First-principles data

a shorted capacitor of polar (Pca21) Hf0.5Zr0.5O2 (111) between Ru(0001) electrodes (6 cation planes thick, ordered alloy, hcp Ru strained to fit the film, abrupt single-domain model, polarization counted from cubic fluorite, with Zr in place of all the outermost cations at its top interface, polarized toward the top interface, at the interface that the polarization points away from) was studied in r2SCAN+rVV10 (remark: not checked against measurements), where its d(outermost film cations–first electrode plane) equals 2.89 Å, its interface-plane rumpling on the electrode side equals 0.15 Å, its net charge of the nearer electrode half by Bader partitioning, normalised to interface area equals 1.37 e/nm², its Bader atomic charge averaged over the film's outermost O atoms equals -1.24 e and its maximum height of the film's O atoms above its outermost cation plane equals 0.98 Å.
Within r2SCAN+rVV10, the reaction P-O + H2S → P-SH + H-O of one molecule with one P-O bond in P-doped silica glass (PSG, atomic P/Si = 1/8, Si32P4O74 supercell) (one bond, 1.59 Å, low-TS and low-product site, attacked P: 4 O, leaving O: 1 P, 1 Si, at 136° to the bond) (remark: the glass is a bond-switching model; the highest of 2 saddles; a higher saddle may lie on the way) is found to have a calculated zone-centre energy gap of the cell at the reaction's saddle point of 4.82 eV.
(101) twin-boundary diffusion of interstitial B in C54 TiSi2 (in the a<b<c setting) was studied in DFT-PBEsol (remark: not checked against measurements), where its segregation energy of the defect from the TiSi2 lattice interior (negative = trapped at the boundary) equals 0.20 eV.
Within optB88-vdW//rev-vdW-DF2, Ru(Me-amd)2(CO)2 adsorbed on Al/Ru-terminated RuAl(110) (Me-amd: N,N'-dimethylacetamidinate) (remark: the same calculation in rev-vdW-DF2 missed its lab check; some starts fell apart, so it may be short-lived) is found to have an adsorbate binding energy (negative = attractive) of -4.15 eV and a formation energy with Ru(s), CH4(g), NH3(g), H2O(g) and H2(g) as reference species of 8.53 eV.